We ran r2SCAN on NbAl2 (Cmcm) and found that its mean Bader charge (Nb) is -0.24 e and its mean Bader charge (Al) is 0.12 e.
We ran r2SCAN+rVV10 on RhTeCl (C2/m) and found that its mean Bader charge (Rh) is 0.18 e, its mean Bader charge (Te) is 0.35 e and its mean Bader charge (Cl) is -0.53 e.
When La3Pd7As4 (C2/m) is calculated with r2SCAN, the mean Bader charge (La) is 1.65 e, the mean Bader charge (Pd) is -0.36 e and the mean Bader charge (As) is -0.60 e.
When C5H3BrO2 (Pna21) is calculated with r2SCAN+rVV10, the mean Bader charge (C) is 0.40 e, the mean Bader charge (H) is 0.13 e, the mean Bader charge (O) is -1.19 e and the mean Bader charge (Br) is -0.05 e.
When ordered Hf1.5Ti0.5Cu (P4mm) is calculated with r2SCAN, the mean Bader charge (Hf) is 0.59 e, the mean Bader charge (Ti) is 0.92 e and the mean Bader charge (Cu) is -1.22 e.
We ran r2SCAN on Pd3Hg (I4/mmm) and found that its mean Bader charge (Pd) is -0.05 e and its mean Bader charge (Hg) is 0.14 e.
We ran r2SCAN on TiTaNbRh (F-43m) and found that its mean Bader charge (Ti) is 1.24 e, its mean Bader charge (Ta) is 0.56 e, its mean Bader charge (Nb) is -0.09 e and its mean Bader charge (Rh) is -1.70 e.
We ran r2SCAN+rVV10 on C16H17ClN4OS (P-1) and found that its mean Bader charge (C) is 0.27 e, its mean Bader charge (H) is 0.13 e, its mean Bader charge (O) is -1.26 e, its mean Bader charge (N) is -1.26 e, its mean Bader charge (S) is -0.05 e and its mean Bader charge (Cl) is -0.26 e.
We ran r2SCAN on Ag2Sn2Bi (P4/mbm) and found that its mean Bader charge (Ag) is -0.23 e, its mean Bader charge (Sn) is 0.22 e and its mean Bader charge (Bi) is 0.02 e.
When LaNCl3 (P-1) is calculated with r2SCAN+rVV10, the mean Bader charge (La) is 2.12 e, the mean Bader charge (N) is -0.01 e and the mean Bader charge (Cl) is -0.70 e.
We ran r2SCAN on SrZn3In9 (C2/m) and found that its mean Bader charge (Sr) is 1.39 e, its mean Bader charge (Zn) is -0.14 e and its mean Bader charge (In) is -0.11 e.
When SrPt6Al12 (R-3m) is calculated with r2SCAN, the mean Bader charge (Sr) is 1.33 e, the mean Bader charge (Pt) is -3.65 e and the mean Bader charge (Al) is 1.71 e.